Simulation summary

formula	symmetry	system	theory	ionisation energy [eV]
Ga₄Zn₃N₆(010) surface	Pnnm	-	r2SCAN	5.37
GdKS₂(101̄4) surface	R3̄m	-	r2SCAN	4.97
GeSi₂N₂(310) surface	Cmc2₁	-	r2SCAN	5.04
SrLaAlO4	I4mm	(110) surface	r2SCAN	5.60
Be2ZrGeN4	I-42m	(001) surface	r2SCAN	5.34
Sb₂TeO₈(100) surface	P2₁/c	-	r2SCAN	7.48
ordered Cd₀.₅Zn₀.₅Br₂(100) surface	I4₁cd	-	r²SCAN+rVV10	6.86
MgSi2C2	P63/mmc	(0001) surface	r2SCAN	3.48